Simulation summary

rev-vdW-DF2 run on reaction Ru(dmbd)(CO)3(g) + H2(g) → Ru(s) + 3 C2H4(g) + 3 CO(g), dmbd: 2,3-dimethylbutadiene (remark: this method missed its lab check, putting depositions too far uphill) finished: electronic reaction energy = 4.12 eV, reaction free energy with each gas at 1 bar (200 °C) = 0.91 eV, reaction free energy with each gas at 1 bar (300 °C) = 0.29 eV, reaction free energy with each gas at 1 bar (400 °C) = -0.33 eV